Simulation summary

Q: What does r2SCAN+rVV10 give for a free-standing (001) film of 6 cation layers cut from monoclinic (P21/c) HfO2 (2×1 cell, bare, doped with 1 Ba for Hf and 1 O vacancy per 53 Å² cell, dopants in the middle layers) (remark: not checked against measurements)?
A: The effective coordination number averaged over Ba sites is 7.2, the mean barium bond length ⟨d⟩ is 2.601 Å, the average Bader charge of Ba is 1.54 e, the minimum distance r_min from Ba to the O vacancy site is 1.58 Å and the mean per-bond change in bond vector at large distances from the dopants is 0.05 Å.

Q: What does r2SCAN meta-GGA give for magnesium incorporated on the indium sublattice complexed with antisite phosphorus on the indium sublattice (Mg_In–P_In) in ZB InP (charge 0, C1 symmetry, local vibrational mode: the 6th highest of 12 found about its light atoms, mostly of atoms other than the defect's P and Mg, in a phonon gap) (remark: its lab check passed, but had no case like this; further local modes may be missing)?
A: The wave number within the harmonic approximation is 266 cm-1 and the vibrational frequency in the harmonic approximation with magnesium-26 rather than magnesium-24 in the defect center is 265 cm-1.

Q: What does DD-r2SCAN give for arsenic incorporated on the silicon sublattice complexed with a hydrogen interstitial (As_Si–H_i) in 4H-SiC [#186] (on the quasi-cubic site of Si, net spin 0 μB at charge +2 and 1 μB at charge +1, in a metastable form at charge +2) (remark: one charge is never the lowest (negative U); the pair isn't bound at some charges; one vibration describes it poorly; such values missed their lab check)?
A: The Huang–Rhys factor in charge state +2, starting from the geometry of charge state +1 is 9.3, the effective phonon frequency ħΩ for charge state +2 in the +2/+1 configuration coordinate diagram is 153 meV and the effective phonon frequency ħΩ for charge state +1 in the +2/+1 configuration coordinate diagram is 148 meV.

Task: estimate the r2SCAN+rVV10//rev-vdW-DF2 result for Ru(C6H6)(tmm) adsorbed on Ru(0001) precovered with 10.1 H per nm² (1.59 nm² cell, tmm: trimethylenemethane) (remark: the same calculation in rev-vdW-DF2 missed its lab check on clean surfaces; the search may have missed a lower arrangement of the layer).
Answer: ΔE_ads (negative for stable adsorption) -1.87 eV and E_ads − E_ads(clean surface), positive if weaker 0.22 eV

Task: estimate the RPBE ΔSCF on r2SCAN+rVV10 geometries result for a surface Mo atom (bonded to H and 10 Mo, and to C of the adsorbate; level with the adsorbate-free surface's top heavy atom) beside intact adsorbed CH2 on uncovered (110) face of molybdenum (coverage 0.89 per nm²).
Answer: Mo 3d5/2 core-level binding energy relative to EF (calibrated against one experimental peak) 227.86 eV and XPS chemical shift of Mo 3d5/2 from the substrate component -0.04 eV

Q: What does r2SCAN molecular dynamics give for one impact of a neutral 25 eV Ne atom on uncovered (-111) face of HfO2 in the monoclinic phase (incident along the normal, on a line that passes 0.80 Å from O 1.2 Å below the top and 1.59 Å from Hf 1.2 Å below the top, slab at 0 K) (remark: not checked against measurements; one trajectory, not a mean)?
A: The relaxed Ne depth below the highest host atom (negative above), for the Ne that stays is 2.0 Å, the distance from the Ne that stays to the nearest Hf atom (after relaxing) is 2.26 Å, the number of the slab's bonds left broken between the atoms that remain, after relaxing is 1 and the number of new bonds in the slab between the atoms that remain, after relaxing is 0.00.

Task: estimate the DD-r2SCAN result for O on N's site next to interstitial H in wurtzite AlN [P63mc] (net spin 0 μB at charge +2 and 1 μB at charge +1, in a metastable form at charge +2) (remark: one charge is never the lowest (negative U); the pair isn't bound at some charges; one vibration describes it poorly; from an extrapolated curve; such values missed their lab check).
Answer: Huang–Rhys factor in charge state +1, starting from the geometry of charge state +2 40

Task: estimate the PBEsol ΔSCF on r2SCAN+rVV10 geometries result for a surface N atom (bonded to H and Si, and to Zr of the adsorbate; accepting an H bond from N; 0.1 Å above the adsorbate-free surface's top heavy atom) beside the adsorbed product of the step N-Zr(NEtMe)3* + NH3 → N-Zr(NH2)(NEtMe)2* + HNEtMe (earlier: Zr(NEtMe)4 binds at N-H and loses NEtMe as HNEtMe) on β-Si3N4(0001) with 6.0 NH2 and 6.0 NH per nm² (coverage 0.67 per nm²) (remark: its lab check passed, but had no case like this; the product may have lower forms).
Answer: EB(N 1s) (adsorbate-free surface E_vac = 0, calibrated to one experimental line) 400.31 eV and XPS chemical shift of N 1s from the substrate component -0.24 eV

Q: What does G0W0@ωB97X-D3(BJ)//ωB97X-D3(BJ) give for gaseous Zr(OiPr) (name: isopropoxozirconium) (remark: not checked against measurements)?
A: The binding energy of occupied level 7, counted from the highest, with levels of like energy grouped is 14.1 eV, the binding energy of occupied level 8, counted from the highest, with levels of like energy grouped is 15.2 eV, the binding energy of occupied level 9, counted from the highest, with levels of like energy grouped is 15.8 eV, the binding energy of occupied level 10, counted from the highest, with levels of like energy grouped is 16.6 eV, the binding energy of occupied level 11, counted from the highest, with levels of like energy grouped is 19.6 eV and the binding energy of occupied level 12, counted from the highest, with levels of like energy grouped is 22.8 eV.

Task: estimate the harmonic transition-state theory on RPBE//rev-vdW-DF2 result for the reaction Rh(CH2CHCH2)3* → Rh(CH2CHCH2)2(CH2CHCH)* + H* on Rh(211) precovered with 7.3 CO per nm² (1.78 nm² cell) (remark: an adsorbed state may be short-lived; the barrier may be too high, as the path starts above the reactants' lowest state; may be too fast, as any rise to the separated fragments isn't counted; the reactant is unbound in this method, so this means little).
Answer: log10 k_fwd (s⁻¹) at 200 °C 0.8, log10 k_fwd (s⁻¹) at 300 °C 2.8 and log10 k_fwd (s⁻¹) at 400 °C 4.3

Q: What does LAK on r2SCAN geometries give for an O atom (neighbours Ga at 1.85 Å (which has 4 O), In at 2.13 Å (6 O), In at 2.21 Å (4 O); 4.09 Å from the defect) at interstitial H (charge 0; as a hydroxyl; nearest metals Ga at 2.4 Å, Zn at 2.6 Å, In at 2.7 Å, Ga at 3.2 Å and Zn at 3.2 Å) in low-density a-InGaZnO4 model with ρ = 4.75 g·cm⁻³ (remark: a learned potential made the glass; it may ionize in a larger cell)?
A: The s contribution to the local spin moment in the PAW sphere is 0.006 electrons and the p-orbital spin population in the atom's PAW sphere is 0.034 electrons.

Q: What does rev-vdW-DF2 give for SiH4 adsorbed on the Co/Si-terminated (100) surface of CoSi at an acetylacetonate precoverage of 2.6 nm⁻² (1.56 nm² cell, acac: acetylacetonate)?
A: The q_ads (Bader) is -0.04 e, the ΔΦ_ads is 0.06 eV and the highest unscaled harmonic adsorbate frequency ω_max is 2116 cm-1.

Q: What does PBEsol on r2SCAN geometries give for vacancy-assisted manganese migration in AlSc [#221] (on Al's site, paired with a vacancy of Al) (remark: the same calculation in r2SCAN missed its lab check; the whole cell distorts, so it may depend on the cell's size; an upper bound)?
A: The diffusion activation energy at constant vacancy concentration is 2.76 eV.

Task: estimate the HSE06 hybrid DFT result for F on O's site next to Ge on Zr's site in monoclinic ZrO2 [P21/c] (charge 0, spin 1/2, on the O site with 3 Zr at a mean 2.09 Å, about C1 symmetry, nucleus: Ge with 4 O at 1.83 to 2.23 Å, part of the defect and with the most spin) (remark: this charge is never the stable one).
Answer: ⁷³Ge quadrupolar coupling constant 32.7 MHz, EFG asymmetry parameter η 0.22, integrated spin magnetization in the atom's Voronoi volume 0.479 electrons, atomic s spin population ρs (PAW sphere) 0.310 electrons and p-orbital spin population in the atom's PAW sphere 0.125 electrons

Q: What does PBEsol + non-self-consistent spin-orbit coupling on rescaled r2SCAN geometries give for an unsupported (110) film with a thickness of 0.47 nm, made of HfSi2 [#63] (8 atomic layers, both faces Si-terminated and cut 0.38 Å above the next Si layer, 300 K, current along [1-10]) (remark: not checked against measurements)?
A: The ballistic electrical conductance per unit transverse length is 2.19 G₀/nm, the conductance per unit cross-section in the ballistic limit is 0.361 ×10¹⁵ S/m², the ballistic conductance per unit area relative to bulk is 1.42 and the conductivity ratio σ/σ_bulk assuming equal, constant relaxation times is 1.15.

Task: estimate the HSE06 hybrid DFT result for calcium incorporated on the gallium sublattice complexed with cadmium incorporated on the gallium sublattice (Ca_Ga–Cd_Ga) in wurtzite GaN [#186] (net spin 1 μB at charge +1 and 0 μB at charge 0) (remark: the spin is unsure; may be a broken-symmetry spin state).
Answer: (+/0) charge transition level above the VBM 0.04 eV and (+/0) charge transition level below the CBM 3.18 eV

Q: What does optB86b-vdW on r2SCAN geometries give for a substitutional calcium impurity (Ca_Zr) in Zr [#194] (remark: not checked against measurements)?
A: The heat of solution of Ca from bulk calcium is 0.94 eV.

Task: estimate the DD-PBE0 on HSE06 geometries result for Ni on Hf's site in HfSiO4 [I41/amd] (charge -2, spin 1, about C2v symmetry, nucleus: Ni with 6 O at 2.07 to 2.20 Å, part of the defect and with the most spin) (remark: transition-metal guests' couplings missed their lab check; much of the isotropic part may be the PAW potential's error; the orbital term is left out, and may be large).
Answer: ⁶¹Ni isotropic hyperfine coupling constant a_iso 71.3 MHz

Task: estimate the TASK result for the O interstitial near the amorphous HfO2/monolayer WSe2 interface (6.8 Å into the amorphous HfO2 from interface 2, bonded to 2 Hf + 1 O at charge 0, bonded to 3 Hf at charge -2) (remark: one site in one model; shallow levels aren't counted; its depth differs with its charge).
Answer: lowest-energy charge state throughout the monolayer WSe2 gap -2 e

Q: What does HSE06 ΔSCF on r2SCAN+rVV10 geometries give for a C atom (in C5H8O2; bonded to 3 H and C; one of 2 alike) of reacted acetylacetone (enol) (turned into C6H11O2 (with CH3 from the slab, on Si)) on (101)-oriented α-cristobalite SiO2 with surface concentrations of 2.4 × 10¹⁴ OSi(CH3)3/cm² and 2.4 × 10¹⁴ OH/cm² (coverage 0.61 per nm²) (remark: not checked against measurements; one of several forms of this termination; other products may be lower)?
A: The core-level C 1s binding-energy shift relative to C bonded to 3 H and C in gaseous Hacac, a mean over 2 such atoms is -1.69 eV.

Task: estimate the HSE06 on r2SCAN geometries result for Bi on Ge's site at the perfect screw dislocation in Ge [Fd-3m] (Burgers vector 1/2⟨110⟩, line along ⟨110⟩, core structure: glide set, reconstructed with a double period, one defect per 16.1 Å of line) (remark: the same calculation in r2SCAN missed its lab check in Si; the clean core has a lower form, which was corrected for; an electronic state is unsure).
Answer: defect–dislocation binding energy (>0 attractive), Fermi level 48% up the band gap, core charge 0, bulk charge +1 0.36 eV and binding energy to the dislocation in charge state +1 (positive = attractive) 0.35 eV

Q: What does HSE06 hybrid DFT give for an O vacancy near the SiO2/Si(001) interface (model 3) (0.9 Å into the Si from interface 1, total charge 0, reaction: Si-Si + H2O → Si-OH + H-Si) (remark: one path at one site in one model; the bonds that change differ from those named; the reactants have a lower arrangement; not checked against measurements)?
A: The forward energy barrier is 0.32 eV and the energy of the final state relative to the initial state is -1.09 eV.

Q: What does DFT-LDA give for a bilayer of ZrSSe (S-Zr-Se from the bottom) on GaSe sliding from AbbA BaC to AbbA CbA stacking (sites lettered from the bottom, anions in capitals, strained to a common lattice) (remark: not checked against measurements)?
A: The lattice parameter a is 3.683 Å, the electrostatic potential step change (top − bottom, in vacuum) is 21.0 mV, the out-of-plane 2D switchable polarisation (magnitude of ΔPz/2) is 0.093 pC/m, the sliding energy barrier out of the AbbA CbA stacking is 27.42 meV per unit cell, the sliding barrier per area (out of AbbA CbA stacking) is 2.334 meV/Å² and the barrier for layer sliding away from the AbbA BaC registry is 4.68 meV per unit cell.

Q: What does r2SCAN meta-GGA give for MoSi2 [#180] (C40 structure, in tension along [2-1-10], other stresses relaxed) (remark: treated as a metal, though r2SCAN gives it a small gap)?
A: The stored elastic energy at 1% elongation is 1.6 meV atom⁻¹, the stored elastic energy at 2.5% elongation is 9.7 meV atom⁻¹, the stored elastic energy at 5% elongation is 36.3 meV atom⁻¹, the stored elastic energy at 7.5% elongation is 75.9 meV atom⁻¹, the stored elastic energy at 10% elongation is 125.7 meV atom⁻¹ and the stored elastic energy at 12.5% elongation is 182.6 meV atom⁻¹.